We ran DFT (r2SCAN) on AgZn2InTe4 (space group I-42m) and found that its E_f is -0.46 eV atom⁻¹. We ran DFT (r2SCAN) on wurtzite-stannite Cu₂ZnSiS₄ and found that its E_f is -0.68 eV atom⁻¹. When Sn4Te3S (space group Pmn21) is calculated with hybrid DFT (HSE06), the E_f is -0.27 eV atom⁻¹. We ran r2SCAN+rVV10 on chalcopyrite ZnSiSb₂ and found that its E_f is 0.00 eV atom⁻¹. We ran r2SCANh on Cu₂InBSe₄ (space group No. 121) and found that its E_f is -0.40 eV atom⁻¹. We ran hybrid DFT (HSE06) on HoAlO₃ perovskite and found that its E_f is -3.49 eV atom⁻¹. We ran DFT (r2SCAN) on Sr8Pd23RuO32 (space group I-4m2) and found that its E_f is -1.31 eV atom⁻¹. We ran DFT (r2SCAN) on yttrium molybdenum oxide (Y₆MoO₁₂) (space group No. 148) (ISPIN = 1) and found that its E_f is -3.56 eV atom⁻¹. When I-Cu₂WS₄ is calculated with r2SCAN+rVV10, the E_f is -0.52 eV atom⁻¹. When yttrium tantalum molybdenum oxide (Y₁₆TaMo₁₅O₄₈) (space group No. 2) is calculated with hybrid DFT (HSE06), the E_f is -2.69 eV atom⁻¹. When lanthanum magnesium aluminum oxide (LaMgAl₃O₇) (space group No. 35) is calculated with DFT (r2SCAN), the E_f is -3.26 eV atom⁻¹. We ran DFT (r2SCAN) on Co₃Ru intermetallic (space group No. 221) and found that its E_f is 0.14 eV atom⁻¹. We ran DFT (r2SCAN) on BaPd₂Sn intermetallic (space group No. 62) and found that its E_f is -0.73 eV atom⁻¹. We ran hybrid DFT (HSE06) on SrTeO₄ (space group No. 60) and found that its E_f is -1.82 eV atom⁻¹. When Ti₈C₄N₃ (space group No. 12) is calculated with DFT (r2SCAN), the E_f is -1.38 eV atom⁻¹. We ran DFT (r2SCAN) on magnesium copper arsenide (MgCuAs) (space group No. 129) and found that its E_f is -0.43 eV atom⁻¹. We ran DFT (r2SCAN) on Cu₈Hg₄PdGe₃Te₈S₈ (space group No. 44) and found that its E_f is -0.20 eV atom⁻¹. When stillwellite-type PrGeBO₅ (space group No. 144) is calculated with hybrid DFT (HSE06), the E_f is -2.63 eV atom⁻¹. When Ca₂ZrTiGe₂O₁₀ (space group No. 2) is calculated with DFT (r2SCAN), the E_f is -2.92 eV atom⁻¹. We ran DFT (r2SCAN) on Ti₂Rh₃Cu intermetallic (space group No. 123) and found that its E_f is -0.70 eV atom⁻¹. We ran HSEsol on PbMg8Hg8Cd15Se32 (space group P-4) and found that its E_f is -0.77 eV atom⁻¹. When Th₃Cu₁₁ intermetallic (space group No. 71) is calculated with r2SCAN+rVV10, the E_f is -0.13 eV atom⁻¹. When La2Mg5Zn12 (space group R-3m) is calculated with r2SCAN+rVV10, the E_f is -0.22 eV atom⁻¹. When TmZr2Pd9 (space group P4/mmm) is calculated with DFT (r2SCAN), the E_f is -0.91 eV atom⁻¹.